Q: What does DFT-PBEsol give for ZrAl₂PbO₆ (P4/mmm, #123)?
A: The mass density is 7.309 g/cm3, the avg. NN distance r_NN is 1.989 angstrom, the lattice parameter along the a axis is 3.693 angstrom, the lattice parameter c is 7.468 angstrom and the mean distance between the lead site and the 12 closest atoms is 2.754 angstrom.

Q: What does DFT-HSE06 give for WHf₃S₆Se₂ (C2/m, #12)?
A: The calculated bandgap energy is 0.00 eV.

Task: estimate the MS2 result for NbCu2 (I4/mmm).
Answer: cell volume per atom 13.5 A^3/atom

Q: What does PET-OMat-S (machine-learned potential) give for Ni₃Co₅ (Cmmm, #65)?
A: The softest optical mode frequency at q = 0 (negative if unstable) is 139.6 cm-1.

Q: What does GAM give for FeN (I4/mmm)?
A: The average DOS within approximately ±0.4 eV of the Fermi level is 0.874 states/eV per atom and the maximum local spin moment is 3.307 Bohr magnetons.

Task: estimate the AK13 result for SnGa₂MgN₄ (Pmm2, #25) (remark: doubtful).
Answer: hole conductivity effective mass (directional harmonic mean) 1.432 m0

Task: estimate the N12 result for Mo₅SSe₄Te₅ (P3m1, #156) (remark: doubtful: the average over energy may be far from the value at the Fermi level itself, and can even change the other way).
Answer: average DOS within approximately ±0.4 eV of the Fermi level 0.576 states/eV per atom

Q: What does r2SCAN+rVV10 give for SnBa₂I₆ (R-3m, #166)?
A: The heat of formation is -1.74 eV per atom.

Task: estimate the DFT (LDA) result for Bi₃Ag₄Ca₄Sb (I4mm, #107).
Answer: calculated bandgap energy 0.00 eV

Q: What does DFT-PBEsol give for GaHf₃C (Cmcm, #63)?
A: The cell volume per atom is 16.6 A^3/atom.

Q: What does DFT-PBEsol give for Sc₂LuLaSe₆ (P3m1, #156) (under uniaxial strain of -4.5% in the [1-100] direction)?
A: The cell volume per atom is 25.0 A^3/atom.

Q: What does HISS+SOC give for Pd2AlSi (P21/c)?
A: The calculated bandgap energy is 0.00 eV.